Calculated properties

When AlGa$_3$S$_6$ (P1) is calculated with r²SCAN, the mean separation ⟨d⟩ between aluminum and its 4 closest neighbors is 2.269 Å.
We ran r²SCAN on In$_2$Al$_2$SbAs$_3$ (Cm) and found that its mean separation ⟨d⟩ between aluminum and its 4 closest neighbors is 2.522 Å.
We ran r²SCAN on Li$_2$AlGaS$_3$Se (P1) and found that its mean separation ⟨d⟩ between aluminum and its 4 closest neighbors is 2.293 Å.
We ran HSE on Al$_4$TiO$_8$ (C2/m) and found that its mean separation ⟨d⟩ between aluminum and its 4 closest neighbors is 1.826 Å.
When AlInPSb (Cm) is calculated with HSE, the mean separation ⟨d⟩ between aluminum and its 4 closest neighbors is 2.506 Å and the mean separation ⟨d⟩ between indium and its 4 closest neighbors is 2.707 Å.
When In$_5$AlGa$_2$N$_8$ (Cm) is calculated with r²SCAN, the mean separation ⟨d⟩ between aluminum and its 4 closest neighbors is 1.940 Å and the mean separation ⟨d⟩ between gallium and its 4 closest neighbors is 1.983 Å.
We ran r²SCAN on CdAl$_2$GeSbAs$_3$ (Cm) and found that its mean separation ⟨d⟩ between aluminum and its 4 closest neighbors is 2.522 Å.
When Ca$_4$Al$_3$GaO$_{10}$ (C2/m) is calculated with HSE, the mean separation ⟨d⟩ between aluminum and its 4 closest neighbors is 1.815 Å and the mean separation ⟨d⟩ between gallium and its 4 closest neighbors is 1.952 Å.
We ran HSE on In$_2$AlGaPAs$_3$ (Cm) and found that its mean separation ⟨d⟩ between aluminum and its 4 closest neighbors is 2.459 Å and its mean separation ⟨d⟩ between gallium and its 4 closest neighbors is 2.464 Å.
When Ca$_2$AlGa$_3$Te$_8$ (Pm) is calculated with r²SCAN, the mean separation ⟨d⟩ between aluminum and its 4 closest neighbors is 2.637 Å and the mean separation ⟨d⟩ between gallium and its 4 closest neighbors is 2.642 Å.
When Cd3AlGa2Sb3Te3 (Cm) is calculated with HSE, the mean separation ⟨d⟩ between aluminum and its 4 closest neighbors is 2.690 Å and the mean separation ⟨d⟩ between gallium and its 4 closest neighbors is 2.689 Å.
We ran r²SCAN on Al$_3$InSb$_2$Bi$_2$ (Fmm2) and found that its mean separation ⟨d⟩ between aluminum and its 4 closest neighbors is 2.719 Å.
We ran r²SCAN on Ga$_4$AlInAs$_2$Sb$_4$ (C2) and found that its mean separation ⟨d⟩ between aluminum and its 4 closest neighbors is 2.574 Å and its mean separation ⟨d⟩ between indium and its 4 closest neighbors is 2.719 Å.
When Ca$_3$Al$_2$As$_4$ (C2/c) is calculated with r²SCAN, the mean separation ⟨d⟩ between aluminum and its 4 closest neighbors is 2.470 Å.
We ran GGA-PBEsol on In$_2$AlGaS$_4$ (C2) and found that its mean separation ⟨d⟩ between aluminum and its 4 closest neighbors is 2.273 Å and its mean separation ⟨d⟩ between gallium and its 4 closest neighbors is 2.287 Å.
We ran GGA-PBEsol on LaCuAl$_2$Ga (Fmm2) and found that its mean separation ⟨d⟩ between aluminum and its 4 closest neighbors is 2.563 Å.
When Lu$_4$Pt$_4$AlGa (C2/m) is calculated with r²SCAN, the mean separation ⟨d⟩ between aluminum and its 4 closest neighbors is 2.551 Å and the mean separation ⟨d⟩ between gallium and its 4 closest neighbors is 2.611 Å.
We ran r²SCAN on CsRbAl2S4 (C2) and found that its mean separation ⟨d⟩ between aluminum and its 4 closest neighbors is 2.255 Å.